DFT results

According to DD-RSH-CAM, a substitutional Nb impurity at the Al site (Nb<sub>Al</sub>) in zinc-blende AlAs [F-43m] has a photoluminescence linewidth at 300 K for recombination of a conduction-band electron with the defect in charge state +1 of 0.24 eV.

At the r2SCAN+rVV10 level, brookite TiO<sub>2</sub>(100) (Pbca, free-standing slab, 6 cation layers) (reference cell for hkl: 9.2 × 5.4 × 5.1 Å, adsorbate loading per face: 4 H<sub>2</sub>O per 28 Å²) (remark: not checked against measurements) shows a relative change in interlayer spacing from the bulk value for cation layers 1 and 2 (layer 1 at the surface, mean of the two faces) of -1.6 %, a relative change in interlayer spacing from the bulk value for cation layers 2 and 3 (layer 1 at the surface, mean of the two faces) of -0.2 % and a relative change in interlayer spacing from the bulk value for cation layers 3 and 4 (layer 1 at the surface, mean of the two faces) of -0.5 %.

At the r²SCAN level, wurtzite Al0.75Sc0.25N with Zn on 8.33% of the cation sites and O on 8.33% of the anion sites (stress-free, one quasi-random Al32Sc12Zn4N44O4 cell, single domain) (remark: not checked against measurements) shows a piezoelectric tensor element e33 of 2.26 C m⁻², a piezoelectric tensor element e31 of -0.69 C m⁻², a piezoelectric tensor element e15 of -0.27 C m⁻² and an e31,f of -1.88 C m⁻².

According to optB88-vdW//r2SCAN+rVV10, the reaction N-H* + MoCl5 → N-MoCl4* + HCl at a full inhibitor layer of pivalic acid (bound by tBuCOOH + NH2* → C5H9O2* + NH3; 3.4 per nm²), less one molecule per cell, on a-Si<sub>3</sub>N<sub>4</sub> with 4.3 NH<sub>2</sub>/nm² and 4.3 NH/nm² (1.16 nm² supercell) (remark: not checked against measurements; from a constrained structure, not a true saddle; its edge-sharing tetrahedra may be unusually reactive; one patch of a glass that a learned potential made; the slab has a lower form; the true top may be higher) has a saddle-point energy relative to the isolated reactants of -0.91 eV, an activation barrier from the adsorbed state of 0.39 eV and a change in transition-state energy on inhibition, inhibited minus uninhibited, most favourable site on each surface of 0.11 eV.

According to r²SCAN, an O atom (bonded to 3 In; 2.55 Å from the defect) at an O vacancy (charge +2; the missing O was bonded to 3 In; nearest metals In at 2.3 Å, In at 2.3 Å, In at 2.5 Å, In at 3.1 Å and In at 3.2 Å) in In-Ga-Zn oxide (amorphous, 10:1:1 metal atomic ratio) (remark: such values missed their lab check; a learned potential made the glass) has an electric quadrupole coupling constant C_Q of the O-17 nucleus of 4.85 MHz and an asymmetry parameter η of the electric field gradient tensor of 0.31.

At the r2SCAN+rVV10 level, TiCl4 adsorbed on a full inhibitor layer of acetic acid (bound by AcOH + OH* → C2H3O2* + H2O; 3.4 per nm²), less one molecule per cell, on a-SiO<sub>2</sub> (4.1 OH/nm²) (1.45 nm² supercell) (remark: one patch of a glass that a learned potential made; the slab has a lower form) shows a closest Ti···O contact, Ti of the molecule to O of an inhibitor of 2.12 Å, a precursor Ti height above the top non-hydrogen atom of the undisturbed layer of 0.6 Å and a Q<sub>Bader</sub>(adsorbate) of -0.07 e.

At the r2SCAN+rVV10 level, a surface Al atom (bonded to 6 Ni and 2 Al, and to O of the adsorbate; 0.2 Å above the adsorbate-free surface's top heavy atom) beside intact adsorbed AlMe2(OiPr) on clean NiAl(110) (at a coverage of 1.08/nm²) shows a length of the shortest aluminum–nickel bond of 2.50 Å, a longest Al-Ni bond distance of 2.70 Å, a lower end of the Al–Al bond-length range of 2.88 Å, a d<sub>max</sub>(Al–Al) of 2.89 Å and a d(Al–O_ads) of 1.84 Å.

At the LAK on r2SCAN geometries level, a Ga atom (neighbours O at 1.82, 1.85 and 1.89 Å; nearest metal Zn at 2.71 Å; 1.74 Å from the defect) with the most spin in its sphere at an O vacancy (charge +1; the missing O was bonded to 1 In, 1 Ga and 1 Zn; nearest metals Ga at 1.7 Å, In at 2.2 Å, Zn at 3.0 Å, Zn at 3.4 Å and Zn at 3.8 Å) in low-density amorphous structure of InGaZnO<sub>4</sub> at 5.24 grams per cubic centimetre (remark: a learned potential made the glass; this form is never the stable one in HSE06) shows a spin-up minus spin-down s-electron count in the atomic PAW sphere of 0.092 electrons, a p-electron spin moment of the atom within its PAW sphere of 0.106 electrons and a d contribution to the atomic spin moment inside the PAW sphere of 0.002 electrons.

According to r²SCAN, wurtzite AlN doped with O (6.25% of anion sites), charge-compensated by cation vacancies (2.08% of cation sites) ((0001) thin film biaxially strained by 0%, Al<sub>47</sub>N<sub>45</sub>O<sub>3</sub> simulation cell) (remark: the same calculation in HSE06 missed its lab check) has a computed band-gap energy (counting any defect levels) of 3.89 eV.

At the CCSD(T)//ωB97X-D3(BJ) level, gaseous GeH2Cl2 (name: dichlorogermane) (remark: not checked against measurements) shows a first adiabatic ionization energy of 11.03 eV, an electron affinity (adiabatic) of 0.87 eV and a vertical detachment energy of the anion of 2.94 eV.

At the optB86b-vdW level, a 3-layer stack of BN in Ab Bc Cb stacking (stacking listed bottom to top, anions in uppercase) (remark: not checked against measurements) shows a lattice constant (fixed at the monolayer value) of 2.510 Å, an interlayer binding energy E<sub>b</sub> per interface of 24.86 meV Å⁻², a potential step (top vacuum minus bottom vacuum) of 143.1 mV and a 2D polarization P<sub>z</sub> (+z upward, normal to the layers) of 1.267 pC/m.

At the ωB97M-V//ωB97X-D3(BJ) level, the gas-phase electron-impact dissociative ionization PH(OH) + e⁻ → OH⁺ + PH + 2e⁻ (remark: not checked against measurements) shows a thermochemical reaction threshold ΔE(0 K) of 16.84 eV.